Simulation summary

Calculations on a Zn atom (bonded to 3 O and 1 H; to 4 O without the defect; 1.68 Å from the defect) at an O vacancy with one H 4.0 Å away (charge -1; as H on metal; the missing O was bonded to 4 Zn; the metals nearest to the vacant site are In at 1.9 Å, Zn at 2.0 Å, Zn at 2.0 Å, Zn at 2.0 Å and In at 3.2 Å) in amorphous indium-zinc oxide (1:5 In:Zn) with DFT-r2SCAN (remark: not checked against measurements; a learned potential made the glass; it may ionize in a larger cell; metals trap two of the electrons, and in HSE06 such forms are almost never as stable as charge +1; without the cell's charged background, about 0.2 eV higher per unit of positive charge; with the core hole its sign may differ) yield a Zn 1s XPS binding energy shift (initial-state approximation) referenced to the mean of all Zn sites in the defect-free film of 0.33 eV and a change in the atom's initial-state Zn 1s binding energy on introducing the defect of 0.49 eV.

Calculations on a Zn atom (bonded to 5 O; 3.91 Å from the defect) at an O vacancy holding one H (charge -1; as H on metal; the missing O was bonded to 2 Ga and 2 Zn; nearest metals Ga at 1.7 Å, Zn at 2.1 Å, Ga at 2.3 Å, Zn at 2.4 Å and Zn at 2.8 Å) in amorphous Ga-Zn oxide (Ga:Zn = 1:1) with DFT-r2SCAN (remark: not checked against measurements; a learned potential made the glass; it may ionize in a larger cell; metals trap two of the electrons; without the cell's charged background, about 0.2 eV higher per unit of positive charge; with the core hole its sign may differ) yield a Zn 1s XPS binding energy shift (initial-state approximation) referenced to the mean of all Zn sites in the defect-free film of 0.16 eV and a change in the atom's initial-state Zn 1s binding energy on introducing the defect of 0.03 eV.

Calculations on a Zn atom (bonded to 5 O; 3.92 Å from the defect) at an O vacancy holding one H (charge -1; as H on metal; the missing O was bonded to 3 Ga; nearest metals Ga at 1.6 Å, Ga at 1.7 Å, Ga at 2.1 Å, Ga at 3.4 Å and Ga at 3.5 Å) in amorphous multicomponent oxide with In, Ga and Zn cations in a mole ratio of 1:4:1 with DFT-r2SCAN (remark: not checked against measurements; a learned potential made the glass; metals trap two of the electrons, and in HSE06 such forms are almost never as stable as charge +1; without the cell's charged background, about 0.2 eV higher per unit of positive charge; with the core hole its sign may differ) yield a Zn 1s XPS binding energy shift (initial-state approximation) referenced to the mean of all Zn sites in the defect-free film of -0.48 eV and a change in the atom's initial-state Zn 1s binding energy on introducing the defect of -0.15 eV.

With DFT-r2SCAN, we obtain for a Zn atom (bonded to 4 O; 2.89 Å from the defect) at an O vacancy (charge 0; the missing O was bonded to 1 In and 3 Zn; nearest metals In at 1.5 Å, Zn at 1.9 Å, Zn at 2.2 Å, Zn at 2.9 Å and Zn at 3.3 Å) in amorphous In-Zn oxide (In:Zn = 1:1) (remark: not checked against measurements; a learned potential made the glass; with the core hole its sign may differ) a Zn 1s XPS binding energy shift (initial-state approximation) referenced to the mean of all Zn sites in the defect-free film of 0.51 eV and a change in the atom's initial-state Zn 1s binding energy on introducing the defect of 0.36 eV.

Calculations on a Zn atom (bonded to 4 O; 3.90 Å from the defect) at an O vacancy (charge +2; the missing O was bonded to 4 In; nearest metals In at 2.3 Å, In at 2.4 Å, In at 2.5 Å, In at 2.6 Å and Ga at 3.5 Å) in amorphous In-Ga-Zn oxide (In:Ga:Zn = 3:1:2) with DFT-r2SCAN (remark: not checked against measurements; a learned potential made the glass; without the cell's charged background, about 0.2 eV higher per unit of positive charge; with the core hole its sign may differ) yield a Zn 1s XPS binding energy shift (initial-state approximation) referenced to the mean of all Zn sites in the defect-free film of -0.23 eV and a change in the atom's initial-state Zn 1s binding energy on introducing the defect of 0.14 eV.

With DFT-r2SCAN, we obtain for a Zn atom (bonded to 4 O; 3.86 Å from the defect) at an O vacancy holding one H (charge -1; as H on metal; the missing O was bonded to 2 Ga and 1 Zn; nearest metals Ga at 1.5 Å, Ga at 1.6 Å, Zn at 2.0 Å, Ga at 3.5 Å and Zn at 3.5 Å) in amorphous In-Ga-Zn oxide (In:Ga:Zn = 1:3:2) (remark: not checked against measurements; a learned potential made the glass; metals trap two of the electrons, and in HSE06 such forms are almost never as stable as charge +1; without the cell's charged background, about 0.2 eV higher per unit of positive charge; with the core hole its sign may differ) a Zn 1s XPS binding energy shift (initial-state approximation) referenced to the mean of all Zn sites in the defect-free film of 0.12 eV and a change in the atom's initial-state Zn 1s binding energy on introducing the defect of -0.07 eV.

Calculations on a Zn atom (neighbours O at 1.79, 1.84 and 1.98 Å; nearest metal Zn at 2.79 Å; 2.36 Å from the defect) at an O vacancy (charge +2; the missing O was bonded to 4 Zn; nearest metals Zn at 2.4 Å, Zn at 2.5 Å, Zn at 2.7 Å, Zn at 2.8 Å and Zn at 3.2 Å) in amorphous Ga-Zn oxide (Ga:Zn = 1:2) with DFT-r2SCAN (remark: not checked against measurements; a learned potential made the glass; without the cell's charged background, about 0.2 eV higher per unit of positive charge; with the core hole its sign may differ) yield a Zn 1s XPS binding energy shift (initial-state approximation) referenced to the mean of all Zn sites in the defect-free film of 1.22 eV and a change in the atom's initial-state Zn 1s binding energy on introducing the defect of 1.19 eV.

Calculations on a Zn atom (bonded to 4 O; 3.52 Å from the defect) at interstitial H (charge +1; as a hydroxyl; nearest metals Zn at 2.4 Å, Ga at 2.5 Å, In at 2.7 Å, In at 2.7 Å and In at 3.0 Å) in amorphous multicomponent oxide with In, Ga and Zn cations in a mole ratio of 5:1:6 with DFT-r2SCAN (remark: not checked against measurements; a learned potential made the glass; includes a lasting rearrangement of the glass; without the cell's charged background, about 0.2 eV higher per unit of positive charge; with the core hole its sign may differ) yield a Zn 1s XPS binding energy shift (initial-state approximation) referenced to the mean of all Zn sites in the defect-free film of 0.13 eV and a change in the atom's initial-state Zn 1s binding energy on introducing the defect of 0.00 eV.